Ge(100)-(2×1) with the dangling bond of each dimer atom saturated by H, band of the rock of CH3 bonded to N (mixed with the antisymmetric deformation of CH3 bonded to N; the highest in wavenumber of 3 such; 3 modes per cell) at the reacting site after the step Ge-H* + Hf(NMe2)4 → Ge-Hf(NMe2)3* + HNMe2, lateral cell size 1.3 nm² / rev-vdW-DF2 (remark: the product may have lower forms) / harmonic wavenumber (intensity-weighted mean): 1245 cm-1
AlMe3 adsorbed on TiN(111), with a full layer of O in the places of the next N, molecularly adsorbed at 1.08 per nm² / RPA@PBEsol//r2SCAN+rVV10 (remark: not checked against measurements; an idealized termination; counts from the monomer, though the vapour can be largely dimers; at best metastable, as a reacted form is lower in r2SCAN+rVV10; a bond of the surface opens) / adsorption energy (negative if bound): -0.84 eV
otherwise hydrogen-covered (000-1) face of 4H-SiC with bilayer steps, reaction SiCl3CH3(g) → SiCl2CH3* + Cl* (dissociative adsorption; SiCl2CH3 goes to the C atom and Cl to the Si atom) at an atom of a step's edge and a top atom bonded to it (bare Si and bare C), 2.62 nm² slab cell / transition-state theory on RPBE//r2SCAN+rVV10 (remark: r2SCAN+rVV10 missed its lab check on barriers) / log10 of the rate of crossing the barrier in s⁻¹ (from the gas at 1 Torr, per free site, 1100 °C): -1.9 / log10 of the rate of crossing the barrier in s⁻¹ (from the gas at 1 Torr, per free site, 1350 °C): -1.4 / log10 of the rate of crossing the barrier in s⁻¹ (from the gas at 1 Torr, per free site, 1600 °C): -1.0
cubic (B1) Al0.67Sc0.33N with 6.25% Mg on the cation sublattice and 2.08% compensating vacancies on the N sublattice, zero stress, one Al29Sc16Mg3N47 special quasirandom structure (SQS) / HSE06 on r2SCAN+rVV10 geometries (remark: the same calculation in r2SCAN+rVV10 missed its lab check) / energy relative to the wurtzite phase: 68.4 meV per formula unit
gas-phase dissociative electron attachment e⁻ + Mo(EtCp)2H → Mo(EtCp)2⁻ + H / ωB97M-V//ωB97X-D3(BJ) (remark: not checked against measurements) / thermochemical threshold energy at 0 K: 2.17 eV
polar orthorhombic (Pca21) ZrO2 with Al on 6.25% of the cation sites, compensating vacancies on 1.56% of the O sites and uncompensated vacancies on 3.12% of the O sites, stress-free, one quasi-random Zr30Al2O61 cell / r2SCAN+rVV10 (remark: not checked against measurements) / lattice constant a: 5.244 Å / lattice constant b: 5.035 Å / lattice constant c: 5.045 Å
non-crystalline InGaZnO4 formed by cooling at 270 kelvin per picosecond, Zn atom (bonded to 4 O; to 5 O without the defect; 2.23 Å from the defect) at an O vacancy holding one H (charge +1; as H on metal; the missing O was bonded to 2 In, 1 Ga and 1 Zn; nearest metals Ga at 1.8 Å, Zn at 2.2 Å, In at 2.6 Å, In at 2.8 Å and Ga at 3.3 Å) / HSE06 on r2SCAN geometries (remark: such values missed their lab check; a learned potential made the glass) / quadrupole coupling C_Q of ⁶⁷Zn: 25.3 MHz
amorphous mixed oxide of indium, gallium and zinc in the atomic proportions 1:3:6, Ga atom (bonded to 4 O at 1.84 to 1.87 Å), non-defective cell, melt-quench realization 1 / r2SCAN with semicore states (remark: such values missed their lab check; a learned potential made the glass) / quadrupole coupling C_Q of ⁷¹Ga: 13.1 MHz
β-Si3N4(0001) surface with 6.0 Cl atoms and 6.0 NH groups per nm², reaction Cl* + aniline → NHPh* + HCl, cell footprint 1.50 nm², gas pressure set to 10 Pa / transition-state theory on HSE06-D3(BJ)//r2SCAN+rVV10 (remark: r2SCAN+rVV10 missed its lab check on sticking probabilities) / log10 of the net rate per site in s⁻¹, ignoring competing reactions (150 °C): -18.5 / log10 of the net rate per site in s⁻¹, ignoring competing reactions (250 °C): -15.3 / log10 of the net rate per site in s⁻¹, ignoring competing reactions (350 °C): -13.1 / log10 of the net rate per site in s⁻¹, ignoring competing reactions (450 °C): -11.5
cubic ZnSe, molybdenum interstitial, growth conditions chosen to minimise the dopant's formation energy, Mo chemical potential 0 eV referenced to the element / r2SCAN with HSE06 band edges (remark: a lower state may be missing; not checked against measurements) / formation energy with Fermi level at valence band top (charge +2): 1.47 eV / formation energy with Fermi level at valence band top (charge +1): 2.78 eV / formation energy with Fermi level at valence band top (charge 0): 4.84 eV / formation energy with Fermi level in mid gap: 3.89 eV
amorphous Si2N2O surface terminated with 1.7 NH2, 3.4 OH and 3.4 NH groups per nm², RuO4 adsorbed, cell footprint 1.18 nm², gas pressure set to 10 Pa / transition-state theory on optB88-vdW//r2SCAN+rVV10 (remark: not checked against measurements; an electron probably moves on adsorption; one patch of a glass that a learned potential made; the slab has a lower form) / log10 of the equilibrium fractional coverage by the intact molecule, ignoring reactions (250 °C): -6.6
aniline adsorbed on chlorinated monoclinic HfO2(-111), with 2.3 terminal Cl and 6.9 bridging Cl per nm², molecularly adsorbed at 0.76 per nm² / r2SCAN+rVV10 (remark: not checked against measurements) / adsorption energy (negative if bound): -0.66 eV